Computed values

RPBE run on W substituting for Al at the Σ5 (310)[001] symmetric tilt grain boundary in θ-CuAl2, solute coverage of 1.1 nm⁻² (remark: not checked against measurements; may include another fault beside the boundary) finished: minimum E_seg with respect to an equivalent bulk CuAl₂ site (negative if bound) = -0.50 eV